DFT results

| Formula | Symmetry | Functional | Theoretical onset above band gap [eV] | Onset of direct absorption at 10 per μm [eV] | Efficiency of an ideal solar cell 0.5 μm thick by direct absorption [%] |
|---|---|---|---|---|---|
| CaBiO3 | C2/m | r²SCAN shifted to the HSE06 gap | 0.70 | 2.18 | 12.9 |